DFT results

a-InGaZnO₄ (cooling rate 270 K/ps), Ga atom (bonded to 4 O; 3.51 Å from the defect) at an O vacancy (charge +2; the missing O was bonded to 2 In and 2 Zn; nearest metals In at 2.2 Å, In at 2.4 Å, Zn at 2.7 Å, Zn at 2.9 Å and Zn at 3.1 Å)
functional: r²SCAN
remark: such values missed their lab check; a learned potential made the glass; the sign means little, as η is near 1
quadrupole coupling C_Q of ⁷¹Ga: 12.5 MHz
field-gradient asymmetry η: 0.92